Within r2SCAN with a full core hole, an O atom (neighbours Zn at 1.95 Å (which has 4 O), Zn at 1.96 Å (4 O), Zn at 2.05 Å (4 O), In at 2.23 Å (6 O); 2.9 Å from the defect) at an O vacancy (charge +2; the missing O was bonded to 2 In and 2 Zn; nearest metals In at 2.0 Å, Zn at 2.3 Å, Zn at 2.3 Å, In at 3.0 Å and Zn at 3.4 Å) in amorphous In-Ga-Zn oxide (In:Ga:Zn = 3:1:1) (remark: such values missed their lab check; a learned potential made the glass; includes a lasting rearrangement of the glass) is found to have a chemical shift of the O K absorption edge onset vs. the same atom with the defect absent of 0.29 eV and an O K-edge XAS spectral centroid relative to that of the same atom in the absence of the defect of 0.13 eV. Within HSE06 on r2SCAN geometries, an In atom (neighbours O at 2.09, 2.10, 2.12, 2.15 and 2.28 Å; nearest metal Zn at 3.01 Å; 4.16 Å from the defect) at interstitial H (charge 0; as H on metal; nearest metals Zn at 1.8 Å, Zn at 1.9 Å, In at 2.1 Å, Zn at 2.1 Å and In at 3.2 Å) in a-InGaZnO (In:Ga:Zn = 5:1:6) (remark: a learned potential made the glass; the structure isn't a minimum in HSE06; this method's Ga and In couplings were 30 to 70% too small in two measured radicals; the isotropic part lacks core polarization; this form is never the stable one in HSE06) is found to have an isotropic hyperfine parameter a for In-115 of -59.0 MHz, a ¹¹⁵In hyperfine interaction along the principal axis of weakest coupling of -51.1 MHz, a ¹¹⁵In hyperfine coupling tensor principal component (intermediate in magnitude) of -62.2 MHz and a ¹¹⁵In hyperfine interaction along the principal axis of strongest coupling of -63.6 MHz.